Computed values

Compound  Space group  Case  Functional  Remark  Result
ZrSiO4  I41/amd  F migration by the interstitial mechanism, path: the lowest for long-range travel along one line, charge +1  r²SCAN  a rival form or path lies close; not checked against measurements  migration barrier at a hydrostatic volume change of -1.5% 1.647 eV; migration barrier at a hydrostatic volume change of +1.5% 1.761 eV; migration barrier at -2% biaxial strain in the (001) plane 1.751 eV; migration barrier at +2% biaxial strain in the (001) plane 1.647 eV; migration barrier at -1% strain under uniaxial stress along [100] in the most favourable orientation 1.717 eV; migration barrier at +1% strain under uniaxial stress along [100] in the most favourable orientation 1.695 eV
C-type Y2O3  -  Ti_i migration, path: the lowest for long-range travel, charge +2  r²SCAN  a rival form or path lies close; the supercell may bias an open shell's anisotropy; a doubtful electronic state; not checked against measurements  migration barrier at a hydrostatic volume change of -1.5% 2.146 eV; migration barrier at a hydrostatic volume change of +1.5% 2.040 eV; migration barrier at -2% biaxial strain in the (001) plane in the most favourable orientation 2.043 eV; migration barrier at -1% strain under uniaxial stress along [110] in the most favourable orientation 2.047 eV; migration barrier at +1% strain under uniaxial stress along [110] in the most favourable orientation 2.017 eV
cubic BAs  F-43m  Hf migration by the interstitial mechanism, path: the lowest for long-range travel, charge 0  r²SCAN  not checked against measurements  migration barrier at a hydrostatic volume change of -1.5% 2.394 eV; migration barrier at a hydrostatic volume change of +1.5% 2.210 eV; migration barrier at -2% biaxial strain in the (001) plane in the most favourable orientation 2.238 eV; migration barrier at +2% biaxial strain in the (001) plane in the most favourable orientation 1.927 eV; migration barrier at -1% strain under uniaxial stress along [110] in the most favourable orientation 2.382 eV; migration barrier at +1% strain under uniaxial stress along [110] in the most favourable orientation 2.245 eV
zinc-blende GaP  F-43m  Be migration by the interstitial mechanism, path: the lowest for long-range travel, charge +2  r²SCAN  not checked against measurements  migration barrier at a hydrostatic volume change of -1.5% 0.964 eV; migration barrier at a hydrostatic volume change of +1.5% 0.980 eV; migration barrier at -2% biaxial strain in the (001) plane in the most favourable orientation 0.938 eV; migration barrier at -1% strain under uniaxial stress along [110] in the most favourable orientation 0.951 eV; migration barrier at +1% strain under uniaxial stress along [110] in the most favourable orientation 0.953 eV
sapphire (Al2O3)  -  Hf_i migration, path: the lowest for long-range travel along one line, charge +2  r²SCAN  a doubtful electronic state; not checked against measurements  migration barrier at a hydrostatic volume change of -1.5% 2.817 eV; migration barrier at a hydrostatic volume change of +1.5% 2.796 eV; migration barrier at -2% biaxial strain in the (001) plane 2.910 eV; migration barrier at +2% biaxial strain in the (001) plane 2.609 eV; migration barrier at -1% strain under uniaxial stress along [100] in the most favourable orientation 2.772 eV; migration barrier at +1% strain under uniaxial stress along [100] in the most favourable orientation 2.724 eV
rock-salt TaC  Fm-3m  Au migration by the vacancy mechanism, path: the lowest for long-range travel, on Ta's site, paired with a vacancy of Ta  PBEsol  a rival form or path lies close; not checked against measurements  migration barrier at a hydrostatic volume change of -1.5% 4.157 eV; migration barrier at a hydrostatic volume change of +1.5% 3.910 eV; migration barrier at -2% biaxial strain in the (001) plane in the most favourable orientation 4.252 eV; migration barrier at -1% strain under uniaxial stress along [100] in the most favourable orientation 4.068 eV; migration barrier at +1% strain under uniaxial stress along [100] in the most favourable orientation 3.987 eV
anatase TiO2  -  Au_i migration, path: the lowest for long-range travel, charge +3  r²SCAN  not checked against measurements  migration barrier at a hydrostatic volume change of -1.5% 1.834 eV; migration barrier at a hydrostatic volume change of +1.5% 1.719 eV; migration barrier at -2% biaxial strain in the (001) plane 1.692 eV; migration barrier at +2% biaxial strain in the (001) plane 1.784 eV; migration barrier at -1% strain under uniaxial stress along [100] in the most favourable orientation 1.676 eV; migration barrier at +1% strain under uniaxial stress along [100] in the most favourable orientation 1.699 eV
hexagonal La2O3  P-3m1  Co migration by the interstitial mechanism, path: the lowest for long-range travel within one plane, charge +1  r²SCAN  the supercell may bias an open shell's anisotropy; not checked against measurements  migration barrier at a hydrostatic volume change of -1.5% 1.123 eV; migration barrier at a hydrostatic volume change of +1.5% 0.819 eV; migration barrier at -2% biaxial strain in the (001) plane 1.092 eV; migration barrier at +2% biaxial strain in the (001) plane 0.797 eV; migration barrier at -1% strain under uniaxial stress along [100] in the most favourable orientation 0.931 eV; migration barrier at +1% strain under uniaxial stress along [100] in the most favourable orientation 0.921 eV
cubic Sc2O3  -  P_i migration, path: the lowest for long-range travel, charge -1  r²SCAN  a rival form or path lies close; not checked against measurements  migration barrier at a hydrostatic volume change of -1.5% 1.248 eV; migration barrier at a hydrostatic volume change of +1.5% 1.170 eV; migration barrier at -2% biaxial strain in the (001) plane in the most favourable orientation 1.270 eV; migration barrier at +2% biaxial strain in the (001) plane in the most favourable orientation 1.229 eV; migration barrier at -1% strain under uniaxial stress along [110] in the most favourable orientation 1.251 eV; migration barrier at +1% strain under uniaxial stress along [110] in the most favourable orientation 1.188 eV
InP  -  V_In-mediated Sc_In diffusion, path: the lowest for long-range travel, charge -3  r²SCAN  a rival form or path lies close; this method missed its lab check  migration barrier at a hydrostatic volume change of -1.5% 1.603 eV; migration barrier at a hydrostatic volume change of +1.5% 1.605 eV; migration barrier at -2% biaxial strain in the (001) plane in the most favourable orientation 1.466 eV; migration barrier at +2% biaxial strain in the (001) plane in the most favourable orientation 1.483 eV; migration barrier at -1% strain under uniaxial stress along [110] in the most favourable orientation 1.547 eV; migration barrier at +1% strain under uniaxial stress along [110] in the most favourable orientation 1.576 eV
hafnon (HfSiO4)  -  V_O-mediated N_O diffusion, path: the lowest for long-range travel along one line, charge -1  r²SCAN  a rival form or path lies close; not checked against measurements  migration barrier at a hydrostatic volume change of -1.5% 4.161 eV; migration barrier at a hydrostatic volume change of +1.5% 3.941 eV; migration barrier at -2% biaxial strain in the (001) plane 4.198 eV; migration barrier at +2% biaxial strain in the (001) plane 3.836 eV; migration barrier at -1% strain under uniaxial stress along [100] in the most favourable orientation 4.094 eV; migration barrier at +1% strain under uniaxial stress along [100] in the most favourable orientation 3.997 eV
3C-SiC  No. 216  Fe_i migration, path: the lowest for long-range travel, charge +2  r²SCAN  a change of spin could lower the barrier; not checked against measurements  migration barrier at a hydrostatic volume change of -1.5% 2.910 eV; migration barrier at a hydrostatic volume change of +1.5% 2.565 eV; migration barrier at -2% biaxial strain in the (001) plane in the most favourable orientation 2.986 eV; migration barrier at +2% biaxial strain in the (001) plane in the most favourable orientation 2.388 eV; migration barrier at -1% strain under uniaxial stress along [110] in the most favourable orientation 2.724 eV; migration barrier at +1% strain under uniaxial stress along [110] in the most favourable orientation 2.559 eV